Calculated properties

Crystal, System, Method, Remark, Binding energy (positive if bound) relative to 2 separate atoms of interstitial H 8.1 Å into the Si0.5Ge0.5 (Fermi level at the VBM of Si0.5Ge0.5) [eV]
a Ge vacancy with added 2 H near the interface of pseudomorphic Si0.5Ge0.5 on Si(001), 3.5 Å into the Si0.5Ge0.5 from interface 1, HSE06 hybrid DFT, one site in one model; a nearby site is lower; a lower state of another sort isn't counted; not checked against measurements, 3.98